Calculated properties

* Ca3Ni2Cu2As4 [P-3m1]: DFT-r2SCAN formation energy -0.81 eV/atom
* Ba2Rb14O9 [P-3]: r²SCAN+rVV10 formation energy -1.39 eV/atom
* Ca3Zn3Ga [C2/m]: DFT-r2SCAN formation energy -0.34 eV/atom
* SrCr2P2 [I4/mmm]: DFT-r2SCAN formation energy -0.81 eV/atom
* MgBa2Si2O7 [P-421m]: DFT-r2SCAN formation energy -3.22 eV/atom
* RaTl2S2 [R-3m]: r²SCAN+rVV10 formation energy -1.16 eV/atom
* Ni2La6Ge [Immm]: DFT-r2SCAN formation energy -0.33 eV/atom
* CaRuSn2 [Cmcm]: DFT-r2SCAN formation energy -0.43 eV/atom
* Sr2Ir3ZnSn4 [P-4m2]: DFT-r2SCAN formation energy -0.46 eV/atom
* HfFeCoIn [F-43m]: DFT-r2SCAN formation energy -0.13 eV/atom
* MgPu2Ge2 [P4/mbm]: DFT-r2SCAN formation energy -0.59 eV/atom
* NpY4P5 [Immm]: DFT-r2SCAN formation energy -1.81 eV/atom